DFT results

We ran r2SCAN+rVV10 on Ge2Te3 (space group P-3, trigonal) and found that its theoretical density is 4.91 g/cm³, its energy relative to competing phases is 30 meV per atom and its atomization energy per atom is 3.15 eV per atom.